Calculated properties

crystal; symmetry; system; theory; remark; result
Y5Zr3N8; R-3m; -; DFT (PBEsol); -; density of states within about 0.4 eV of the Fermi level 0.207 states/eV per atom
Ni5PdAgBi; No. 38; -; r2SCAN meta-GGA; -; mean distance from Ni to its 12 nearest neighbours 2.671 Å
LaYInGa (110); No. 99; 13.0 Å film; DFT-LDA; -; work function 3.66 eV
L12 TiIr3; Pm-3m; -; r2SCAN+rVV10; -; "density of states within about 0.2 eV of the Fermi level 0.636 states/eV per atom; mean Fermi velocity 4.972 10⁵ m/s"
Ta4FeZn; No. 124; -; HSE12; -; theoretical band gap 0.00 eV
La6SiP2S3; No. 12; neutral Vac(P), 36-atom cell; r2SCAN meta-GGA; -; "mean outward shift of the defect site's first shell of neighbours 0.071 Å; largest shift of a host atom 0.079 Å"
ordered Sn0.3125Ge0.6875; No. 8; P(Sn) (site 1 of 5), 1 in 15; HSE06 hybrid DFT; -; density of states within about 0.4 eV of the Fermi level 0.101 states/eV per atom
gray antimony (Sb); -; Au(Sb), 1 in 32; AM05; -; density of states within about 0.4 eV of the Fermi level 0.309 states/eV per atom
InSn3; -; (0001) thin film, about 11 Å thick; DFT (PBEsol); -; "lattice constant a 6.660 Å; mean distance to the nearest neighbour 3.262 Å; height between the outermost atoms 8.418 Å"
Pt2Se3S; P-3m1; -; r2SCAN+rVV10; -; theoretical band gap 0.00 eV
Y8SiAs4S3; No. 166; Sb(As) (site 1 of 2), 1 in 8; DFT (PBEsol); -; substitution energy 1.12 eV
gamma-Nb4N3; I4/mmm; Cd substituting for Nb (5-fold site), 1 in 20; optB86b-vdW; doubtful: it includes the strain energy of another functional's geometry; substitution energy 3.40 eV